A neutral Pt vacancy (V_Pt) (site 1 of 5) in Al3NbPt12 (No. 123) (32-atom cell, from the pure elements) was studied in r²SCAN+SOC (remark: doubtful: it includes the strain energy of another functional's geometry), where its E_f equals 1.83 eV.